{"formula": "NbMnAs2", "sg": "P-3m1, No. 164", "case": "+2% biaxial strain in the (0001) plane", "xc": "r²SCAN", "density of states within about 0.2 eV of the Fermi level [states/eV per atom]": 0.617, "mean Fermi velocity [10⁵ m/s]": 3.603, "spin polarisation near the Fermi level [%]": -35.90, "largest spin moment on one atom [μB]": 3.289}